Computed values

* polar orthorhombic (Pca21) ZrO2 with Sc on 12.5% of the cation sites and compensating vacancies on 3.12% of the O sites, clamped to the polar phase's (001) plane at 0% biaxial strain, in its own lowest orientation, one quasi-random Zr28Sc4O62 cell: r2SCAN+rVV10 mean Bader charge of Sc 2.12 e, mean Bader charge of Zr 2.68 e, mean Bader charge of O -1.35 e
* zincblende GaAs (space group #216), Au_{Ga} defect, spin magnetic moments of 1 and 0 μB in charge states -1 and -2, respectively: HSE06 + one-dimensional multiphonon theory (remark: other routes probably dominate; such values missed their lab check badly, and real capture can be far faster) direct multiphonon capture cross-section at 300 K (electron capture at charge -1) 4.2e-23 cm², direct multiphonon capture cross-section at 450 K (electron capture at charge -1) 2.5e-21 cm², direct multiphonon capture coefficient at 300 K (electron capture at charge -1) 2e-15 cm³/s, activation energy of the capture cross-section near 300 K (electron capture at charge -1) 0.27 eV
* zincblende ZnS (space group #216), Ruᵢ defect: DD-RSH-CAM (remark: a lower state may be missing; this method missed its lab check on levels) emission width at 300 K (electron capture at charge +2) 0.45 eV
* ordered Hf₀.₅Zr₀.₅O₂ (space group #7), (W_{Hf}–Hᵢ) defect complex, overall spin moment 2 μB when the defect charge is +1, 1 μB when it is 0, metastable arrangement when it is +1: HSE06 (remark: a lower electronic state was found; such values missed their lab check) relaxation energy (charge +1, from the geometry of charge 0) 3.13 eV
* P63mc phase of ZnO incorporating 2.6×10²¹ Ta atoms per cm³ in place of 6.25% of its Zn atoms, periodic array of neutral dopants, undoped r2SCAN lattice, site symmetry 1, no SOC: r2SCAN (remark: not checked against measurements; the host is distorted throughout the cell; another form is close in energy, and other methods may prefer it; its carriers are neither clearly free nor bound) mean energy of the Ta d level in the conduction band (above the valence band edge) 4.37 eV, bottom of the Ta d level in the conduction band (above the valence band edge) 3.37 eV, top of the Ta d level in the conduction band (above the valence band edge) 5.38 eV, filling of the Ta d level in the conduction band 0.0 %, share on Ta of the Ta d level in the conduction band 50 %
* amorphous phase of In-Ga-Zn-O with 3:2:1 cation stoichiometry, Ga atom (bonded to 5 O; to 4 O without the defect; 2.36 Å from the defect) at interstitial H (charge -1; as a hydroxyl; nearest metals Ga at 2.4 Å, Ga at 2.5 Å, Zn at 2.5 Å, In at 2.7 Å and In at 2.7 Å): HSE06 on r2SCAN geometries (remark: such values missed their lab check; a learned potential made the glass; it may ionize in a larger cell; metals trap two of the electrons, and in HSE06 such forms are almost never as stable as charge +1; the sign means little, as η is near 1) quadrupole coupling C_Q of ⁷¹Ga -30.2 MHz
* amorphous indium-gallium oxide (1:1 In:Ga), Ga atom (bonded to 5 O at 1.89 to 1.98 Å), defect-free, melt-quenched sample 7: r2SCAN (remark: such values missed their lab check; a learned potential made the glass) quadrupole coupling C_Q of ⁷¹Ga 23.8 MHz, field-gradient asymmetry η 0.15
* bare Ni(111), ordered monolayer of the carboxylic acid C9H18O2 (R-COOH → RCOO* + ½ H2, R = octyl), 4.81 molecules per nm², 1 per cell: rev-vdW-DF2 (remark: this kind of calculation missed its lab check) monolayer thickness (from the uncoated surface's top atom to the molecules', not counting H) 11.6 Å
* reaction of Al(C₂H₅)F₂ with HF to form AlF₃ and C₂H₆ in the gas phase: transition-state theory with Eckart tunneling on PBE0-D3(BJ)//ωB97X-D3(BJ) (remark: the same calculation in ωB97M-V missed its lab check on rates; overstated, as the saddle lies below the reactants) log10 of the rate constant in cm³ molecule⁻¹ s⁻¹ (100 °C, high-pressure limit) -10.0, log10 of the rate constant in cm³ molecule⁻¹ s⁻¹ (200 °C, high-pressure limit) -10.6, log10 of the rate constant in cm³ molecule⁻¹ s⁻¹ (300 °C, high-pressure limit) -11.0, log10 of the rate constant in cm³ molecule⁻¹ s⁻¹ (400 °C, high-pressure limit) -11.3
* A-La₂O₃, Oᵢ defect, overall spin moment 0 μB when the defect charge is +2, 1 μB when it is +1, metastable arrangement when it is +1: r2SCAN (remark: one charge is never the lowest (negative U)) mass-weighted displacement ΔQ between the charge states (+2/+1) 9.12 amu^½ Å, largest displacement of an atom between the charge states (+2/+1) 0.73 Å
* Rh(hfac)(CO)2 adsorbed on Rh(211) precovered with 11.2 B per nm², 1.78 nm² cell, hfac: hexafluoroacetylacetonate: RPBE//rev-vdW-DF2 (remark: the same calculation in rev-vdW-DF2 missed its lab check on clean surfaces; it binds differently on the clean surface) change in adsorption energy from the clean surface (positive if weaker) 0.81 eV
* InGaZnO₄ (space group #10), W_{In} defect, Ga and Zn ordered in rows, charge +2, spin 1/2, on the In site with 6 O at a mean 2.19 Å, about Ci symmetry, nucleus: In with 6 O at 2.13 to 2.29 Å, 3.35 Å from the atom with the most spin, mean of 2 alike: PBEsol on HSE06 geometries (remark: sensitive to the k-mesh) quadrupole coupling eQVzz/h of ¹¹⁵In 157 MHz, net spin on the atom (in its Voronoi cell) 0.025 electrons
* Si–Si bond breaking by F⁻ attack on SiH(SiH₃)₂-SiH₃ in water (cluster model for Si), 4 extra explicit H2O, [etchant] = 1 M, associative pathway: ωB97M-V/SMD//B3LYP-D4 (remark: this method missed its lab check; the change with temperature is unreliable) Gibbs energy barrier at 80 °C (largest rise from the reactants or any minimum reached first) 115.5 kJ/mol, log10 of the Eyring rate per bond in s⁻¹ (80 °C, 1 mol/L of etchant) -4.2
* In_Ta in a-Ta₇₅Si₂₅, sample mean, one value per site: r2SCAN (remark: not checked against measurements; a learned potential made the glass; only 1 site gave a value; sites were chosen for an easy hop of the host's atom) barrier to hop into a neighbouring Ta vacancy 0.18 eV, activation energy of the vacancy hop relative to Ta's own (barrier difference less binding) -0.78 eV
* reaction CuH* + H* → Cu* + H2* on Al/Cu-terminated η2-CuAl(001) (axes b < c < a): RPBE//rev-vdW-DF2 (remark: the saddle is only one stage's, and another may be higher; a lower minimum lies just before the saddle; DFT didn't follow the whole path) activation barrier from the separately adsorbed reactants 0.89 eV
* α-Al2O3 (space group R-3c), N on O's site next to interstitial Cu, charge +3, spin 3/2, about C1 symmetry, nucleus: O with 4 Al at 1.89 to 2.17 Å and 1 Cu at 1.93 Å, 2.75 Å from the atom with the most spin: DD-PBE0 on HSE06 geometries isotropic ¹⁷O hyperfine coupling a -15.5 MHz, axial ¹⁷O hyperfine coupling b (A∥ = a + 2b) -8.86 MHz, net spin on the atom (in its Voronoi cell) 0.147 electrons
* (0001) surface of β-Si₃N₄ bearing 6.0 NH₂ and 6.0 NH per square nanometer, band of the bend of NH bonded to two Si (mixed with the torsion of NH2 bonded to Si; the lower in wavenumber of 2 such; one mode per cell) at the reacting site after the step N-H* + HfCl4 → N-HfCl3* + HCl, 1.5 nm² surface cell: r2SCAN+rVV10 (remark: such values missed their lab check in r2SCAN+rVV10; the product may have lower forms) harmonic wavenumber 693 cm-1, harmonic wavenumber with D in place of H 493 cm-1
* Cu (space group #225), cleavage through a sheet of Ag on Cu sites in the (111) plane, Ag areal density 9.04 nm⁻², i.e. 1 per 2 in-plane primitive cells, uncharged cell, interlayer spacing 2.06 Å at the cut: RPBE on rescaled r2SCAN geometries (remark: not checked against measurements) relaxed work of separation (both faces together) 1.657 J/m²
* reaction 1/2 Al(CH3CH(CH2)CH3)3(g) + IrCl(CO)3(g) → Ir(s) + 1/2 Al(CH3CH(CH2)CH3)Cl2(g) + CH3C(CH2)CH3(g) + 3 CO(g) + 1/2 H2(g): r2SCAN+rVV10//rev-vdW-DF2 (remark: this method missed its lab check, putting depositions too far uphill) electronic reaction energy 1.66 eV, reaction free energy with each gas at 1 bar (200 °C) -1.01 eV, reaction free energy with each gas at 1 bar (300 °C) -1.50 eV, reaction free energy with each gas at 1 bar (400 °C) -1.99 eV
* amorphous In-Ga-Zn oxide (In:Ga:Zn = 2:1:3), O atom (bonded to 1 In, 1 Ga and 2 Zn; 2.74 Å from the defect) at an O vacancy (charge +2; the missing O was bonded to 2 In and 1 Zn; nearest metals Zn at 2.4 Å, Zn at 2.6 Å, In at 2.7 Å, In at 3.0 Å and In at 3.1 Å): r2SCAN (remark: such values missed their lab check; a learned potential made the glass) quadrupole coupling C_Q of ¹⁷O -1.87 MHz, field-gradient asymmetry η 0.53
* amorphous indium-gallium oxide (2:1 In:Ga), In atom (bonded to 6 O; 2.59 Å from the defect) at an O vacancy holding two H (charge +2; as one H on metal and a hydroxyl; the missing O was bonded to 4 In; nearest metals In at 2.1 Å, In at 2.2 Å, In at 2.5 Å, In at 2.6 Å and Ga at 3.6 Å): HSE06 on r2SCAN geometries (remark: such values missed their lab check, which had only other elements; a learned potential made the glass) quadrupole coupling C_Q of ¹¹⁵In -260 MHz
* a-SiBCN (8 at.% H, Si₂₈B₂₄N₅₄C₈H₁₀ supercell), reaction Si-N + CH3OH → Si-OCH3 + H-N of one molecule with one Si-N bond, at a typical 1.79 Å bond making Si–N–Si angles of 114° and 132°, target Si bonded to 4 N, leaving N to 3 Si: r2SCAN+rVV10 (remark: barely checked against measurements; the glass is a bond-switching model; other bonds change too; this glass's gap and easiest reactions may be those of defects; probably about 0.2 eV too low, to judge by coupled cluster on molecules; the attacked bond doesn't fully break) transition-state energy (relative to the free gas and the empty glass) 2.82 eV, activation barrier (from the molecule's lowest state beside the bond) 3.55 eV
* bare RuAl(110), ordered monolayer of the thiol C12H26S (R-SH → RS* + ½ H2, R = dodecyl), 3.19 molecules per nm², 2 per cell: rev-vdW-DF2 (remark: this kind of calculation missed its lab check; r2SCAN+rVV10's magnetism here may be an artefact) monolayer thickness (from the uncoated surface's top atom to the molecules', not counting H) 10.8 Å
* initial complex of Ti(C₂H₅)₂F₂ with Zn(C₂H₅)₂ on the gas-phase ligand-exchange pathway to Ti(C₂H₅)₃F + Zn(C₂H₅)F, in the singlet electronic state: ωB97M-V//ωB97X-D3(BJ) (remark: not checked against measurements) enthalpy at 298 K relative to the separated reactants -21.6 kJ/mol